Q: What does rVV10 give for an arsenic-for-sulfur substitution (site 4 of 4) in orthorhombic WNbTa2S8 in Pmm2 (1 out of 32)?
A: The substitution energy is 2.35 eV.

Q: What does GGA-PBEsol give for a nickel-for-silver substitution (site 4 of 4) in monoclinic CdAg4Ge2S7 in Cc (1 out of 8)?
A: The substitution energy is 0.30 eV.

Task: estimate the r2SCAN+D3(BJ)-ATM result for an antimony-for-selenium substitution in monoclinic ReTa3S6Se2 in Cm (1 out of 4).
Answer: substitution energy 2.05 eV

Task: estimate the LDA result for a tellurium-for-selenium substitution (site 2 of 5) in trigonal Sn4TaSe10 in P-3m1 (1 out of 30) (remark: doubtful: it includes the strain energy of another functional's geometry).
Answer: substitution energy 0.59 eV

Q: What does MACE-MPA-0 (machine-learned potential) give for a gallium-for-tin substitution (next to 4 S and 2 Te) in monoclinic PtSn3S6Te2 in Cm (1 out of 12)?
A: The substitution energy is -0.05 eV.

Task: estimate the r2SCAN+rVV10 result for a tungsten-for-sodium substitution (6-fold site) in hexagonal Sn3AuNa2 in P6_3/mmc (1 out of 8).
Answer: substitution energy 4.85 eV

Task: estimate the r2SCAN+rVV10 result for an arsenic-for-sulfur substitution in rhombohedral V2CS2 in R-3m (1 out of 14).
Answer: substitution energy 1.34 eV

Q: What does GGA-PBEsol give for a manganese-for-calcium substitution in orthorhombic Ga2Ca2O5 in Ima2 (1 out of 8)?
A: The substitution energy is 4.37 eV.